With DFT-r2SCAN, we obtain for an O atom (bonded to 1 In, 1 Ga and 1 Zn; to 1 In, 2 Ga and 1 Zn without the defect; 3.53 Å from the defect) at an O vacancy holding one H (charge -1; as H on metal; the missing O was bonded to 1 Ga and 2 Zn; nearest metals Ga at 1.6 Å, Zn at 2.4 Å, Zn at 2.8 Å, Zn at 3.3 Å and Ga at 3.3 Å) in low-density amorphous InGaZnO4 (5.53 g/cm³) (remark: such values missed their lab check; a learned potential made the glass; metals trap two of the electrons, and in HSE06 such forms are almost never as stable as charge +1) a ¹⁷O quadrupolar coupling constant C_Q of 4.84 MHz and an asymmetry ηQ of the quadrupole coupling tensor of 0.30.